Calculated properties

According to PET-MAD-S 1.6 (machine-learned potential), WMoSiN [Pmm2] has a minimum optical phonon frequency ω_min at the Γ point (imaginary modes negative) of 159.3 cm⁻¹.
At the PBE+D3(BJ) level, HgO [P3₂21] (ε_biax = +1.5% in the (0001) plane, all other strains zero) shows a minimum optical phonon frequency ω_min at the Γ point (imaginary modes negative) of 34.82 cm⁻¹.
At the DFT-PBEsol level, WRu [P4/mmm] shows a minimum optical phonon frequency ω_min at the Γ point (imaginary modes negative) of 146.8 cm⁻¹.
According to DFT-PBE, Cd3SSeTe [P3m1] has a minimum optical phonon frequency ω_min at the Γ point (imaginary modes negative) of 27.00 cm⁻¹.
According to PET-OMat-S (machine-learned potential), LaInN2 [P4/mmm] has a minimum optical phonon frequency ω_min at the Γ point (imaginary modes negative) of -207.3 cm⁻¹.
According to PBE+D3(BJ), CaCl2-type CaBr2 [Pnnm] (+2.4% biaxial strain in the (100) plane) has a minimum optical phonon frequency ω_min at the Γ point (imaginary modes negative) of 45.47 cm⁻¹.
According to PET-MAD-S 1.6 (machine-learned potential), rutile-type ZrO₂ (+1.2% (001) biaxial strain) has a minimum optical phonon frequency ω_min at the Γ point (imaginary modes negative) of 112.2 cm⁻¹.
At the PET-OMat-S (machine-learned potential) level, KHgBr3 [R-3c] shows a minimum optical phonon frequency ω_min at the Γ point (imaginary modes negative) of -58.79 cm⁻¹.
According to MACE-MPA-0 (machine-learned potential), MnSe [P6₃/mmc] (+1.5% (101̄0) biaxial strain) has a minimum optical phonon frequency ω_min at the Γ point (imaginary modes negative) of 102.9 cm⁻¹.
According to DFT-PBE, alpha-GeTe [R3m] has a minimum optical phonon frequency ω_min at the Γ point (imaginary modes negative) of 94.61 cm⁻¹.
At the rigid-ion Morse (force field) level, ordered Mg₀.₅Zn₀.₅O [P3m1] shows a minimum optical phonon frequency ω_min at the Γ point (imaginary modes negative) of 135.7 cm⁻¹.
At the DFT-PBEsol level, NaAuRe₂O₈ [I4̄] shows a minimum optical phonon frequency ω_min at the Γ point (imaginary modes negative) of 41.91 cm⁻¹.